First-principles data

rev-vdW-DF2 gives NiCp(NO) adsorbed on Ni/Si-terminated NiSi(111) precovered with 5.2 CH3 per nm² (supercell area of 1.16 nm²) (remark: the layer rearranges into a higher form than its reference, and a lower one may exist; an adsorbed state may be short-lived) a Ni–N bond length in the adsorbate of 1.96 Å and a N–O bond length in the adsorbate of 1.45 Å.